DFT results

When a Nb atom (in Cl3Nb; bonded to 3 Cl, and to 4 Si and 4 Ni of the surface) of reacted NbCl5 (split into Cl3Nb (on Ni and Si), Cl (on Si) and Cl (on Ni and Si)) on clean NiSi(010) (Pnma setting, b the shortest axis) (coverage 0.89 per nm²) is calculated with r2SCAN ΔSCF on r2SCAN+rVV10 geometries (remark: its lab check passed, but had no case like this; the thin slab distorts; the surface is metastable, as it has a lower form; its calibration, in a metal, may not carry over; other products may be lower; less sure for a transition metal in a compound), the EB(Nb 3d5/2) (EF = 0, calibrated to one experimental line) is 203.58 eV.
We ran PBEsol ΔSCF on r2SCAN+rVV10 geometries on a Nb atom (bonded to 5 Cl, and to O of the surface) of intact adsorbed NbCl5 on Ir(111), with a quarter layer of O in fcc hollows (2×2) (coverage 0.98 per nm²) (remark: its lab check passed, but had no case like this; partly dissociated, with a bond stretched by over 18%; its calibration, in a metal, may not carry over; at best metastable, as a reacted form is lower; a bond of the surface opens; less sure for a transition metal in a compound) and found that its EB(Nb 3d5/2) (EF = 0, calibrated to one experimental line) is 205.07 eV.